First-principles data

ordered Sc0.875In0.125N (space group P2/m); DFT-PBEsol (remark: doubtful); electron band mass: 0.26 m0
zinc-blende Si0.5Sn0.5, [111] axis strained uniaxially by +2%; DFT-PBE (remark: doubtful: the gap is so narrow that the bands may be inverted); electron band mass: 0.02 m0
GeBi2Te4 (space group R-3m), +2% (0001) biaxial strain, out-of-plane dimension fixed; DFT (LDA); electron band mass: 0.12 m0
Cu2CdSiSe4 (space group I-4), biaxially strained by +1.2% in the (001) plane; RPBE; electron band mass: 0.10 m0
CaZn3O4 (space group I-42m), [100] axis strained uniaxially by +1%; DFT-PBEsol; electron band mass: 0.26 m0
TiSiC2 (space group R3m); DFT-PBEsol (remark: doubtful); electron band mass: 0.76 m0
PbLa2HfO6 (space group P21/c); DFT-r2SCAN; electron band mass: 0.83 m0
InGaO3 (space group R3c), +3% uniaxial strain along [0001]; DFT-PBEsol; electron band mass: 0.18 m0
anhydrite (CaSO4), [100] axis strained uniaxially by -0.8%; DFT-r2SCAN; electron band mass: 0.52 m0
Cs2In2Br3F3 (space group R3m); DFT-PBE; electron band mass: 0.60 m0
RbScSiO4 (space group P63); DFT-PBE; electron band mass: 0.52 m0
orthorhombic GeS, biaxially strained by +1.2% in the (100) plane; DFT (LDA); electron band mass: 0.20 m0